formula	space group	system	method	remark	result
SrCo₂(PO₄)₂	#2	temperature: 300 K	r²SCAN+U	-	median free path (heat carriers) 31 nm; median speed (heat carriers) 2.6 km/s; median lifetime (heat carriers) 8.7 ps
Mn₂(HPO₃)F₂	#62	temperature: 600 K	r²SCAN+U	-	median free path (heat carriers) 9.9 nm; median speed (heat carriers) 2.7 km/s; median lifetime (heat carriers) 3.5 ps
Ba₇Ag(BO₃)₆	#2	-	r²SCAN	-	rms displacement along one axis at 0 K (Ag) 0.035 Å; rms displacement along one axis at 0 K (Ba) 0.040 Å; rms displacement along one axis at 0 K (B) 0.057 Å; rms displacement along one axis at 0 K (O) 0.065 Å
ruarsite (RuAsS)	#14	positive charge carriers (holes)	r²SCAN + SOC	The undoped crystal's own electrons and holes change the coefficient by 10 μV/K or more up to 10¹⁹ per cm³ at 900 K, and the second set's often at heavier doping and lower temperature too. Those values hang on the gap, and on giving electrons and holes the same relaxation time. r2SCAN usually makes a gap too narrow. HSE06 gives these bands a gap of 1.51 eV	Seebeck coefficient at 300 K (doping 1e+18 per cm³) 674 μV/K; Seebeck coefficient at 300 K (doping 1e+19 per cm³) 477 μV/K; Seebeck coefficient at 300 K (doping 1e+20 per cm³) 288 μV/K; Seebeck coefficient at 300 K (doping 1e+21 per cm³) 128 μV/K
scandium tellurate (Sc₂TeO₆)	#150	-	r²SCAN	-	strongest infrared line 426 cm-1; strongest infrared line's intensity 1717 km/mol; total infrared intensity 8817 km/mol; highest polar longitudinal frequency 795 cm-1
Y₃ScS₆	#11	positive charge carriers (holes)	HSE06 + SOC	-	Seebeck coefficient at 900 K (doping 1e+18 per cm³) 613 μV/K; Seebeck coefficient at 900 K (doping 1e+19 per cm³) 414 μV/K; Seebeck coefficient at 900 K (doping 1e+20 per cm³) 219 μV/K; Seebeck coefficient at 900 K (doping 1e+21 per cm³) 59 μV/K
Hf3TiN4	R-3m	-	r²SCAN	-	mean on site force constant (Hf) 240 N/m; mean on site force constant (Ti) 142 N/m; mean on site force constant (N) 212 N/m
Ca₅Zr₃F₂₂	#18	-	r²SCAN	-	largest Pockels coefficient 0.22 pm/V; largest n3r 0.86 pm/V; largest n3r over the permittivity along the field 0.09 pm/V
Ba3Sc2MoO9	P-3m1	-	r²SCAN	-	highest polar longitudinal frequency 775 cm-1
TbMoB4	Pbam	at 600 K	r²SCAN	-	frequency below which heat is carried in 100 nm grains (50%) 108 cm-1; frequency below which heat is carried in 100 nm grains (90%) 430 cm-1
alpha-Zr2O(PO4)2	C2/m	-	r²SCAN	-	rms displacement along one axis at 298 K (Zr) 0.065 Å; rms displacement along one axis at 298 K (P) 0.068 Å; rms displacement along one axis at 298 K (O) 0.096 Å
BaLa₂Ta₂N₆	#139	-	r²SCAN	-	formation energy -1.5 eV per atom